compound  theory  remark  bond dissociation energy at 0 K [eV]
gas-phase dissociation ZnEt2(SMe2) → ZnEt(SMe2) + C2H5  ωB97M-V//ωB97X-D3(BJ)  not checked against measurements  2.90
VCl2 + O channel of gas-phase VOCl2 dissociation  r²SCAN-D4//ωB97X-D3(BJ)  not checked against measurements  6.24